Calculated properties

When Gd4Ni2Si2Bi (No. 62) is calculated with r²SCAN, the formation energy from the elements is -0.8 eV per atom.
We ran GGA-PBEsol on Mg36TcIr17 (No. 123) and found that its formation energy from the elements is -0.2 eV per atom.
When Cu2HgSnTeSe3 (No. 8) is calculated with r2SCAN+rVV10, the formation energy from the elements is -0.3 eV per atom.
When Rb2Ga2B2P4O16(OH)2 (No. 1) is calculated with r²SCAN, the formation energy from the elements is -2.3 eV per atom.
We ran r2SCAN+rVV10 on stannite Cu2CdGeSe4 and found that its formation energy from the elements is -0.4 eV per atom.
We ran r2SCAN+D4 on LuBi2O4Cl (No. 123) and found that its formation energy from the elements is -2.3 eV per atom.
We ran r²SCAN on LiRhAl2 (Fm-3m) and found that its formation energy from the elements is -0.7 eV per atom.
We ran r²SCAN on Ba2Pd3 (No. 63) and found that its formation energy from the elements is -0.5 eV per atom.